CsV2S2O (space group P4/mmm, #123) / PBEsol / density of states N(E) averaged over approximately EF ± 0.4 eV: 0.344 states/eV per atom / maximum site-projected spin moment: 1.321 μ_B